First-principles data

the reaction hfac* + NH3* → Hhfac* + NH2* on Rh(100), Hhfac: hexafluoroacetylacetone (enol), hfac: hexafluoroacetylacetonate | rev-vdW-DF2 (remark: this method missed its lab check; a lower minimum lies just before the saddle) | activation barrier from the separately adsorbed reactants 0.71 eV